Calculated properties

Formula & Space group & Case & Functional & Remark & Result \\
\hline
baddeleyite-type hafnium oxide & - & hydrogen-nitrogen pair ($\mathrm{H_{i}}$–$\mathrm{N_{O}}$), charge -1, spin 1/2, on the O site with 3 Hf at a mean 2.08 Å, about C1 symmetry, nucleus: Hf with 6 O at 2.11 to 2.25 Å, 1 N at 2.15 Å and 1 H at 2.39 Å, with the most spin & DD-PBE0 on HSE06 geometries & this charge is never the stable one & ∫(ρ↑ − ρ↓) dV over the atom's Voronoi cell 0.251 electrons \\
diamond cubic silicon & - & hydrogen-iron pair ($\mathrm{H_{i}}$–$\mathrm{Fe_{i}}$), charge +2, spin 3/2, about Cs symmetry, nucleus: Fe with 10 Si at 2.42 to 2.81 Å, part of the defect and with the most spin & PBEsol on HSE06 geometries & - & ∫(ρ↑ − ρ↓) dV over the atom's Voronoi cell 1.998 electrons \\
zinc-blende InP & F-43m & vacancy of P, charge +2, spin 1/2, about C3v symmetry, nucleus: In with 3 P at 2.51 Å, with the most spin, mean of 3 alike & HSE06 & this charge is never the stable one & ∫(ρ↑ − ρ↓) dV over the atom's Voronoi cell 0.170 electrons; site-projected net spin of s character (PAW sphere) 0.008 electrons; integrated p spin density inside the atomic PAW sphere 0.072 electrons; d-orbital spin population in the atom's PAW sphere 0.003 electrons \\
α-quartz SiO2 & P3221 & Hf on Si's site next to a vacancy of O, charge +1, spin 1/2, about C1 symmetry, nucleus: Si with 3 O at 1.58 to 1.59 Å, with the most spin & PBEsol on HSE06 geometries & this charge is never the stable one & ∫(ρ↑ − ρ↓) dV over the atom's Voronoi cell 0.409 electrons \\
HfZrO4 & Pc & La on Hf's site, polar orthorhombic phase, Hf and Zr in alternate (001) planes, charge +2, spin 3/2, about C1 symmetry, nucleus: La with 8 O at 2.29 to 2.95 Å, part of the defect, 4.66 Å from the atom with the most spin & r2SCAN on HSE06 geometries & a lower, rearranged state exists; the defect's images may have set the spin's place & ∫(ρ↑ − ρ↓) dV over the atom's Voronoi cell 0.045 electrons \\
beta-silicon nitride & - & substitutional yttrium impurity at the silicon site, charge +1, spin 1, about Cs symmetry, nucleus: Si with 4 N at 1.73 to 1.75 Å, 3.32 Å from the atom with the most spin, mean of 2 alike & PBEsol on HSE06 geometries & - & ∫(ρ↑ − ρ↓) dV over the atom's Voronoi cell 0.002 electrons \\
hexagonal lanthanum oxide & - & vacancy-vacancy pair ($\mathrm{V_{O}}$–$\mathrm{V_{O}}$), charge -2, spin 1, on the O site with 6 La at a mean 2.73 Å and the O site with 4 La at a mean 2.39 Å, about Cs symmetry, nucleus: La with 5 O at 2.35 to 2.88 Å, 3.81 Å from the atom with the most spin, mean of 2 alike & HSE06 & - & ∫(ρ↑ − ρ↓) dV over the atom's Voronoi cell 0.170 electrons; site-projected net spin of s character (PAW sphere) 0.001 electrons; integrated p spin density inside the atomic PAW sphere 0.006 electrons; d-orbital spin population in the atom's PAW sphere 0.060 electrons; f-orbital spin population in the atom's PAW sphere 0.008 electrons \\
cubic yttrium oxide & - & substitutional fluorine impurity at the oxygen site, charge 0, spin 1/2, about C1 symmetry, nucleus: F with 4 Y at 2.33 to 2.60 Å, part of the defect, 2.6 Å from the atom with the most spin & PBEsol on HSE06 geometries & this charge is never the stable one & ∫(ρ↑ − ρ↓) dV over the atom's Voronoi cell 0.011 electrons \\
zinc blende Si$_{0.5}$Ge$_{0.5}$ & - & hydrogen-vacancy pair ($\mathrm{H_{i}}$–$\mathrm{V_{Si}}$), an ordered alloy, charge -1, spin 1, about C3v symmetry, nucleus: Ge with 4 Si at 2.40 to 2.42 Å, 4.09 Å from the atom with the most spin, mean of 6 alike & r2SCAN on HSE06 geometries & - & ∫(ρ↑ − ρ↓) dV over the atom's Voronoi cell 0.031 electrons \\
4H-silicon carbide & - & fluorine-oxygen pair ($\mathrm{F_{i}}$–$\mathrm{O_{C}}$), 4H polytype, charge 0, spin 1/2, on the quasi-cubic site of C, about Cs symmetry, nucleus: Si with 3 C at 1.84 to 1.85 Å and 1 F at 1.98 Å, with the most spin & HSE06 & - & ∫(ρ↑ − ρ↓) dV over the atom's Voronoi cell 0.312 electrons; site-projected net spin of s character (PAW sphere) 0.011 electrons; integrated p spin density inside the atomic PAW sphere 0.132 electrons; d-orbital spin population in the atom's PAW sphere 0.011 electrons \\
sinoite (disilicon dinitride oxide) & - & substitutional germanium impurity at the silicon site, charge -1, spin 1/2, about C1 symmetry, nucleus: Si with 1 O at 1.61 Å and 3 N at 1.73 to 1.75 Å, 2.99 Å from the atom with the most spin & r2SCAN on HSE06 geometries & this charge is never the stable one & ∫(ρ↑ − ρ↓) dV over the atom's Voronoi cell 0.003 electrons \\
InGaZnO$_{4}$ (IGZO) & P2/m & substitutional lithium impurity at the zinc site, Ga and Zn ordered in rows, charge 0, spin 1/2, about C1 symmetry, nucleus: Ga with 5 O at 1.87 to 2.12 Å, 1.91 Å from the atom with the most spin & r2SCAN on HSE06 geometries & - & ∫(ρ↑ − ρ↓) dV over the atom's Voronoi cell -0.011 electrons \\
α-gallium nitride & - & hydrogen-iron pair ($\mathrm{H_{i}}$–$\mathrm{Fe_{Ga}}$), charge 0, spin 2, about Cs symmetry, nucleus: Fe with 1 H at 1.87 Å and 3 N at 1.93 to 1.94 Å, part of the defect and with the most spin & DD-PBE0 on HSE06 geometries & - & ∫(ρ↑ − ρ↓) dV over the atom's Voronoi cell 3.526 electrons \\
rutile SnO2 & P42/mnm & N on O's site, charge +2, spin 1/2, about C1 symmetry, nucleus: Sn with 6 O at 2.01 to 2.20 Å, 2.93 Å from the atom with the most spin & PBEsol on HSE06 geometries & this charge is never the stable one & ∫(ρ↑ − ρ↓) dV over the atom's Voronoi cell 0.013 electrons \\
HfSiO4 & I41/amd & vacancy of O next to a vacancy of Si, charge -1, spin 1/2, about C1 symmetry, nucleus: Si with 4 O at 1.62 to 1.63 Å, 5.46 Å from the atom with the most spin & DD-PBE0 on HSE06 geometries & this charge is never the stable one & ∫(ρ↑ − ρ↓) dV over the atom's Voronoi cell 0.000 electrons \\
germanium-I & - & oxygen-vacancy pair ($\mathrm{O_{i}}$–$\mathrm{V_{Ge}}$), at the measured lattice, charge -1, spin 1/2, about Cs symmetry, nucleus: Ge with 4 Ge at 2.46 to 2.55 Å, 5.55 Å from the atom with the most spin & HSE06 & probably depends on the cell's size; sensitive to the k-mesh & ∫(ρ↑ − ρ↓) dV over the atom's Voronoi cell 0.060 electrons; site-projected net spin of s character (PAW sphere) 0.010 electrons; integrated p spin density inside the atomic PAW sphere 0.021 electrons; d-orbital spin population in the atom's PAW sphere 0.001 electrons \\